Formula	Space group	Case	experimental value	Method	Remark	Result
TaRuCo2	P4/mmm	-	-	PET-OMat-S (machine-learned potential)	-	Voigt–Reuss–Hill shear modulus 118.2 GPa; E_VRH 303.9 GPa; C11 336.0 GPa; C12 217.6 GPa; C13 168.9 GPa; C33 339.8 GPa
YCd₄PO₄	P4/mmm	-	-	r²SCAN	-	volume 16.4 Å3/atom
cubic CsGeBr3	Pm-3m	-	-	CHGNet 0.3.0 (machine-learned potential)	-	min. optical phonon freq. at Γ (imag. as negative) -122.2 1/cm
SnSiGe2	Cm	-	-	GGA-PBEsol	-	cell length a 13.61 Å; unit-cell edge length b 4.121 Å; length of lattice vector c 11.68 Å; density ρ 4.904 g/cm^3; mean NN distance 2.480 Å; angle between the a and c axes of the conventional cell 115.1 °
CoPd5I2	-	sheet	-	HSE	doubtful: this k-mesh is coarse for a metal	E_vac − E_F 4.65 eV
β-GaS	P6₃/mmc	-1% biaxial strain in the (0001) plane	unstrained GaS (P63/mmc): band gap 2.5 eV	optB86b-vdW	-	calculated band-gap energy 1.61 eV
WTaTe₄	P3̄m1	-	-	PET-OMat-S (machine-learned potential)	doubtful: it includes the strain energy of another functional's geometry	enthalpy of formation -0.20 eV/atom
Hf4Sn2SiGeO16	Pmmm	-1% uniaxial strain along [010]	-	PET-OMat-S (machine-learned potential)	-	volume 11.6 Å3/atom